Computed values

| Formula | Symmetry | Theory | Bulk elastic modulus [GPa] |
|---|---|---|---|
| NbGaK8O8 | C2/m, #12 | SevenNet-l3i5 (machine-learned potential) | 23 |
| Mg2AsI | R3m, #160 | PET-OMat-S (machine-learned potential) | 18 |